First-principles data

| Formula | Space group | System | Method | Remark | Result |
|---|---|---|---|---|---|
| BaTl4 | C2/m | r2SCAN structure, axes b < c < a | HSE06 + Boltzmann transport with a constant relaxation time | the same calculation in r2SCAN missed its lab check on Hall coefficients for a constant mean free path | direction-averaged ordinary low-field Hall coefficient R_H at 295 K (negative for electrons) 3.45 ×10⁻¹⁰ m³/C |
| low-density amorphous structure of InGaZnO4 at 4.75 grams per cubic centimetre | - | O atom (bonded to 1 In, 1 Ga and 1 Zn; 3.48 Å from the defect) at an O vacancy holding one H (charge +1; as H on metal; the missing O was bonded to 1 Ga and 2 Zn; nearest metals Ga at 1.8 Å, Zn at 2.1 Å, Zn at 2.8 Å, In at 3.1 Å and Ga at 3.7 Å) | DFT-r2SCAN | such values missed their lab check; a learned potential made the glass | ¹⁷O NMR quadrupolar coupling parameter C_Q 4.53 MHz; asymmetry parameter of the nuclear quadrupole interaction 0.54 |
| amorphous multicomponent oxide with In, Ga and Zn cations in a mole ratio of 3:1:2 | - | O atom (neighbours Ga at 1.85 Å (which has 3 O), Ga at 1.93 Å (4 O), Zn at 2.02 Å (4 O), Zn at 2.49 Å (5 O); 2.69 Å from the defect) at an O vacancy holding one H (charge +1; as H on metal; the missing O was bonded to 1 In, 1 Ga and 2 Zn; nearest metals Ga at 1.7 Å, In at 2.2 Å, Zn at 2.9 Å, Zn at 3.0 Å and Zn at 3.0 Å) | DFT-r2SCAN | not checked against measurements; a learned potential made the glass; includes a lasting rearrangement of the glass; without the cell's charged background, about 0.2 eV higher per unit of positive charge; with the core hole its sign may differ | initial-state O 1s core-level shift (CLS) from the mean O binding energy in the defect-free film 0.33 eV; initial-state oxygen 1s core-electron binding energy minus that of the same atom without the defect 0.50 eV |
| Si adatom on Si-terminated fluorite NiSi2(311) | - | ideal cut, lowest-energy termination | r2SCAN + transition-state theory with r2SCAN vibrations | this method missed its lab check on pure metals' adatoms; a lower path may exist; this ideal face wouldn't be stable in equilibrium | lg D_defect (D in cm²/s, 300 °C, ⊥ [0-11]) -11.7 |
| rutile GeO2 | P42/mnm | Zn on Ge's site, in its lowest form at each charge | DFT-r2SCAN | not checked against measurements | minimum principal component of the elastic dipole tensor, charge state -2, Fermi level at the valence band maximum (positive for expansion) 7.1 eV; intermediate principal value of the force dipole tensor (elastic dipole, positive for dilation of the crystal) in the -2 charge state, E_F at the valence band top 13.6 eV; largest eigenvalue of the defect force-dipole tensor at charge -2, with the Fermi level at the valence band edge (positive when the defect expands the lattice) 15.9 eV |
| O2 adsorbed on Si-terminated Mo3Si(110) | - | - | RPBE//rev-vdW-DF2 | the same calculation in rev-vdW-DF2 missed its lab check on binding energies | Gibbs free energy change on adsorption (harmonic) at 200 °C and 10 Pa -0.63 eV; Gibbs free energy change on adsorption (harmonic) at 300 °C and 10 Pa -0.38 eV; Gibbs free energy change on adsorption (harmonic) at 400 °C and 10 Pa -0.14 eV |
| amorphous indium zinc oxide with an atomic In:Zn ratio of 1:3 | - | Zn atom (bonded to 5 O; 3.60 Å from the defect) at an O vacancy holding one H (charge +1; as H on metal; the missing O was bonded to 1 In and 3 Zn; nearest metals Zn at 1.9 Å, In at 2.1 Å, Zn at 2.3 Å, Zn at 2.8 Å and Zn at 3.2 Å) | HSE06 on r2SCAN geometries | such values missed their lab check; a learned potential made the glass | ⁶⁷Zn quadrupole coupling C_Q (eQV_zz/h) 13.0 MHz |
| β-silicon nitride | - | vacancy on the N sublattice, in its lowest form at each charge | DFT-HSE06 | the supercell may bias an open shell's anisotropy; not checked against measurements | strain derivative of the formation energy in charge state 0 under tensile biaxial strain in the (001) plane 52 meV/%; strain derivative of the defect formation energy for uniaxial stress along [100] (tensile strain positive), charge state 0, minimum over defect orientations -45 meV/%; strain derivative of the defect formation energy for uniaxial stress along [100] (tensile strain positive), charge state 0, maximum over defect orientations 125 meV/% |
| amorphous multicomponent oxide with In, Ga and Zn cations in a mole ratio of 5:1:3 | - | In atom (neighbours O at 2.00, 2.15, 2.19, 2.20 and 2.26 Å; nearest metal Zn at 2.92 Å; 2.2 Å from the defect) at an O vacancy (charge +1; the missing O was bonded to 3 In and 1 Zn; nearest metals Zn at 1.8 Å, In at 2.2 Å, In at 2.3 Å, In at 2.5 Å and In at 3.6 Å) | LAK on r2SCAN geometries | not checked against measurements; a learned potential made the glass; it may ionize in a larger cell; the isotropic part lacks core polarization; this form is never the stable one in HSE06 | a_iso(¹¹⁵In) 503 MHz; weakest principal hyperfine coupling to the indium-115 nucleus 464 MHz; A_mid(¹¹⁵In) (hyperfine principal value of intermediate magnitude) 469 MHz; ¹¹⁵In hyperfine coupling tensor principal component (largest in magnitude) 575 MHz |
| gas-phase dissociative ionization e⁻ + Mo(NtBu)2(NMe2) → Mo(NtBu)(NMe2) + NtBu⁺ (rearranged) + 2 e⁻ | - | - | ωB97M-V//ωB97X-D3(BJ) | not checked against measurements | thermochemical threshold E_th(0 K) 10.71 eV |
| interstitially incorporated Rb in amorphous SiO2 | - | charge +1, mean over cells | PBEsol on r2SCAN geometries | the same calculation in r2SCAN missed its lab check; a learned potential made the glass | E_m for migration 10 Å away from the lowest-energy site 0.95 eV |
| reaction Ru(Me-amd)2(CO)2(g) → Ru(s) + 1/2 C2H4(g) + 4 HCN(g) + 2 CO(g) + 3 CH4(g) | - | Me-amd: N,N'-dimethylacetamidinate | optB88-vdW//rev-vdW-DF2 | this method missed its lab check, putting depositions too far uphill | E_elec(products) − E_elec(reactants) 6.13 eV; reaction free energy ΔG(T = 200 °C, p_i = 1 bar for each gas) -0.56 eV; reaction free energy ΔG(T = 300 °C, p_i = 1 bar for each gas) -1.79 eV; reaction free energy ΔG(T = 400 °C, p_i = 1 bar for each gas) -3.01 eV |